| crystal | space group | system | theory | remark | result |
|---|---|---|---|---|---|
| Ba2DyNbO6 | Fm-3m | Sb substituting for Nb, 1 in 4 | r2SCAN | - | spin polarisation in the vicinity of the Fermi level -99.99 %; net spin magnetization integrated over the cell 20 μ_B |
| Cs2KTiF6 | Fm-3m | neutral Cu interstitial, 30-atom cell | PBEsol | doubtful | spin polarisation in the vicinity of the Fermi level 50.11 %; net spin magnetization integrated over the cell 1.37 μ_B |
| PbFe3Ba4O12 | Im-3m | Ca_Ba defect, 1 in every 8 substituted | r2SCAN | doubtful | spin polarisation in the vicinity of the Fermi level 72.28 % |
| NiPdPtFe(1 0 0) | I-4m2 | 5.7 Å thick | r2SCAN | doubtful | spin polarisation in the vicinity of the Fermi level -69.79 % |